gallium arsenide (GaAs) [F-43m, No. 216], vacant As site at the As-core 90° Shockley partial dislocation, Burgers vector 1/6⟨112⟩, line along ⟨110⟩, glide plane (111), core structure: glide set, with the double-period reconstruction, one defect per 16.0 Å of line / r2SCAN meta-GGA (remark: not checked against measurements; a neighbour fills the vacancy at the core or in the bulk) / transition level above the bulk valence band (+1/-1, in the bulk) 0.57 eV / transition level above the bulk valence band (-1/-3, in the bulk) 0.81 eV
near-interface Ge dangling bond with two Si and one Ge back-bonds at SiO₂ on strain-relaxed Si₀.₂₅Ge₀.₇₅(001), 0.9 Å into the Si0.25Ge0.75 from interface 1, Fermi level at the VBM of Si0.25Ge0.75, against H2 molecules / r2SCAN meta-GGA (remark: one site in one model; not checked against measurements) / formation energy from the H-passivated site (charge 0) 0.95 eV / formation energy from the H-passivated site (charge -1) 0.97 eV
RbAgF₃ [I4/mcm, No. 140], r²SCAN geometry / GGA-PBEsol / mean Fermi velocity 4.61 ×10⁵ m/s
Ge_In + H near the interface of amorphous HfO₂ on amorphous In₂O₃, d_int = 3.1 Å (in a-In₂O₃, from interface #1) / r2SCAN meta-GGA (remark: one site in one model; the glass itself may hold the carrier; the same calculation in HSE06 missed its lab check) / transition level above valence band of amorphous In2O3 (+4/+2) 0.56 eV
nitrided SiO2 on Si0.75Ge0.25(110) strained to Si, Ge atom (bonded to 4 Si at 2.38 to 2.40 Å; 8.6 Å into the Si0.75Ge0.25 from the interface) in a stack / HSE06 ΔSCF (remark: atoms' shifts narrowly missed their lab check; one small model of the interface) / core-level Ge 2p binding-energy shift (relative to the mean line inside the Si0.75Ge0.25) 0.00 eV
an interstitial N2 molecule in amorphous In-Ga oxide (In:Ga = 1:1), at a site beside a void where it rests at charge 0 as an N2 molecule, with N bonded to In at 2.60 Å, and N bonded to Ga at 2.28 Å, Fermi level at the conduction band minimum, against N2 gas / HISS (remark: a learned potential made the glass; not checked against measurements; without dispersion; one site in one model) / formation energy (charge 0) 0.73 eV
bare Mo(110) surface, trimethylgallium adsorbed on a full inhibitor layer of butanethiol (bound by BuSH → C4H9S* + ½ H2; 5.9 per nm²), lateral cell area: 1.54 nm² / optB88-vdW//r²SCAN+rVV10 (remark: not checked against measurements) / molecular adsorption energy (negative if bound) -0.51 eV
ruthenium (Ru) [P6₃/mmc, No. 194], stretched along [0001] with all other stress components relaxed to a constant 4 GPa hydrostatic pressure, stress and strain in excess of their hydrostatic values / r2SCAN meta-GGA (remark: past the first instability in r2SCAN) / distance between the Ru-Ru neighbours that the load stretches most (at 10% tensile strain) 2.791 Å / distance between the Ru-Ru neighbours that the load stretches most (at 12.5% tensile strain) 2.833 Å / distance between the Ru-Ru neighbours that the load stretches most (at 15% tensile strain) 2.874 Å / distance between the Ru-Ru neighbours that the load stretches most (at 17.5% tensile strain) 2.916 Å / distance between the Ru-Ru neighbours that the load stretches most (at 20% tensile strain) 2.958 Å / distance between the Ru-Ru neighbours that the load stretches most (at 22.5% tensile strain) 3.001 Å